{"formula": "InAl2N3", "sg": "Imm2", "case": "-0.5% biaxial strain in the (010) plane", "xc": "r2SCAN", "calculated min. direct gap [eV]": 2.282}